Calculated properties

Compound, Symmetry, Case, Method, Result
monoclinic SnHfNb2S8, P2/m, "neutral Sn_S (next to 1 Nb and 2 Sn), 24-atom host supercell", HSE06+D3(BJ), electronic density of states near the Fermi level (within about 0.4 eV) 0.249 states/eV per atom
1T-tantalum(IV) selenide, -, -, BEEF-vdW, electronic density of states near the Fermi level (within about 0.4 eV) 0.509 states/eV per atom
monoclinic V2SnPtS7Te, Cm, -, DFT-LDA, electronic density of states near the Fermi level (within about 0.4 eV) 0.578 states/eV per atom; spin polarization near the Fermi level 25.21 %; maximum local spin moment 0.844 μB
AlB2-type scandium diboride, -, "W_Sc, substituted fraction x = 1/8", DFT (PBEsol), electronic density of states near the Fermi level (within about 0.4 eV) 0.224 states/eV per atom
BaRhF6, R-3m, -, optPBE-vdW, electronic density of states near the Fermi level (within about 0.4 eV) 0.635 states/eV per atom; spin polarization near the Fermi level -57.25 %; maximum local spin moment 0.662 μB
Zr2Ta2WC5, C2/m, -, DFT (PBEsol), electronic density of states near the Fermi level (within about 0.4 eV) 0.332 states/eV per atom
monoclinic Sn2Cr3Se8, C2/m, "neutral Va_Sn, 26-atom host supercell", DFT (PBEsol), electronic density of states near the Fermi level (within about 0.4 eV) 0.519 states/eV per atom; spin polarization near the Fermi level 42.50 %; total spin magnetic moment of the cell 13.81 μB; maximum local spin moment 2.678 μB
pyrochlore La2Ir2O7, -, "F_O (next to 4 La), substituted fraction x = 1/28", DFT (r2SCAN), electronic density of states near the Fermi level (within about 0.4 eV) 0.398 states/eV per atom